DFT results

When NbCrO5 (space group C2) is calculated with r2SCAN+U+rVV10, the heat of formation is -2.31 eV/atom.
We ran r2SCAN+rVV10 on SnHgK (211) (space group C2/m) and found that its workfunction is 3.32 eV.
We ran r2SCAN+rVV10 on ZnB4Sb3 (space group P1) and found that its calculated density is 5.71 g/cm³, its E_hull (compound itself excluded from the hull) is 140 meV/atom, its atomisation energy per atom is 4.29 eV/atom and its total DOS at the Fermi energy is 0.28 per eV per atom.
When HfAlC (space group P4/nmm) is calculated with r2SCAN, the calculated density is 8.80 g/cm³, the E_hull (compound itself excluded from the hull) is 124 meV/atom, the atomisation energy per atom is 6.48 eV/atom and the total DOS at the Fermi energy is 0.30 per eV per atom.
We ran r2SCAN on Co4H (111) (space group Pm-3m) and found that its γ_surf is 1.99 J/m^2.
We ran r2SCAN on Ru4B (space group Cm) and found that its magnetic moment is 0.00 μB/atom.
We ran r2SCAN on ScMoN2 (space group P63/mmc) and found that its calculated density is 6.71 g/cm³, its atomisation energy per atom is 6.04 eV/atom and its total DOS at the Fermi energy is 0.761 per eV per atom.
We ran HSE06+D3 on NiZrSe5 (space group P21/m) and found that its magnetic moment is 0.00 μB/atom.
When Al3ZnO5 (space group P2_1/c) is calculated with r2SCAN, the magnetic moment is 0.00 μB/atom.
When MnInBO5 (space group C2/c) is calculated with r2SCAN+U, the heat of formation is -2.09 eV/atom.
When Ca5GeP2 (space group Cmcm) is calculated with r2SCAN, the heat of formation is -1.08 eV/atom.
When Ga5Cr3Sr (space group P4/nmm) is calculated with r2SCAN, the calculated density is 6.04 g/cm³, the E_hull (compound itself excluded from the hull) is 99 meV/atom, the atomisation energy per atom is 3.14 eV/atom and the total DOS at the Fermi energy is 0.33 per eV per atom.